DFT results

compound	symmetry	case	theory	remark	γ_surf [J m-2]
trigonal HfZr2Ru3	P-3m1	(10-10)-oriented surface, d_slab = 7.9 Å	HISS	doubtful: it includes the strain energy of another functional's geometry	2.9
Pd2Te3	R-3m	(11-20) surface, 4.0 Å film	SevenNet-0 (machine-learned potential)	-	0.2
tetragonal HfPd2Cu	I4/mmm	(100)-oriented surface, d_slab = 7.9 Å	PBEsol	-	2.2
orthorhombic UBN	Cmcm	(100)-oriented surface, d_slab = 7.1 Å	PBEsol+SOC	doubtful: it includes the strain energy of another functional's geometry	2.8
tetragonal Sc4O5	I4/m	(001)-oriented surface, d_slab = 6.5 Å	MACE-MPA-0 (machine-learned potential)	-	0.5
orthorhombic Mg2YIn3	Cmmm	(100)-oriented surface, d_slab = 9.0 Å	PBEsol	-	0.9
CdHgS2	R3m	(11-20) surface, 4.1 Å film	PBEsol	-	0.3
ThZn4	I4/mmm	(100) surface, 4.2 Å film	r2SCAN+SOC	-	1.3
monoclinic Ta2RuSi2	C2/m	(100)-oriented surface, d_slab = 8.6 Å	r2SCAN-L	doubtful: it includes the strain energy of another functional's geometry	2.1
Ru2NiGeSi2	P4/mmm	(110) surface, 6.3 Å film	BEEF-vdW	doubtful: it includes the strain energy of another functional's geometry	1.1
orthorhombic SrCd2	Imma	(110)-oriented surface, d_slab = 4.3 Å	MACE-MPA-0 (machine-learned potential)	-	0.6
GaAl3N2P2	Cm	(010) surface, 6.9 Å film	r2SCAN	-	0.4
hexagonal Pt2AuCu	P63/mmc	(11-20)-oriented surface, d_slab = 5.5 Å	EAM (force field)	-	2.0
Pt2PdNi6	P42/mnm	(100) surface, 7.7 Å film	PBEsol	-	2.6
tetragonal Ir3Pt	I4/mmm	(100)-oriented surface, d_slab = 5.8 Å	r2SCAN+SOC	doubtful: it includes the strain energy of another functional's geometry	2.7
rhombohedral CsAuF6	R-3m	(11-20)-oriented surface, d_slab = 8.1 Å	TM	doubtful: it includes the strain energy of another functional's geometry	0.1
monoclinic Ca3Ga4Al2	C2/m	(010)-oriented surface, d_slab = 4.4 Å	SevenNet-0 (machine-learned potential)	-	0.7
orthorhombic NbNi2	Cmcm	(100)-oriented surface, d_slab = 7.8 Å	HSEsol	doubtful: it includes the strain energy of another functional's geometry	2.9
HfNb4N5	I4/m	(100) surface, 7.0 Å film	HSE06	doubtful: it includes the strain energy of another functional's geometry	1.9
trigonal Ca2Au2PSb	P3m1	(11-20)-oriented surface, d_slab = 8.9 Å	r2SCAN	doubtful: it includes the strain energy of another functional's geometry	0.7
ScHfN2	R-3m	(11-20) surface, 7.9 Å film	PBEsol	-	3.1
tetragonal BaAu2Si	I41/amd	(110)-oriented surface, d_slab = 3.8 Å	LDA	doubtful: it includes the strain energy of another functional's geometry	0.8
tetragonal PdAuIn4	P4/mmm	(101)-oriented surface, d_slab = 14.9 Å	PET-OMat-S (machine-learned potential)	-	0.5
tetragonal Sr2CuO2ClBr	I4mm	(100)-oriented surface, d_slab = 7.9 Å	MACE-MPA-0 (machine-learned potential)	-	0.6